Computed values

PET-OMAD-S (machine-learned potential) run on WP2 (space group Cmc21), (010) surface, 22.4 Å film finished: specific surface energy = 1.46 J m⁻²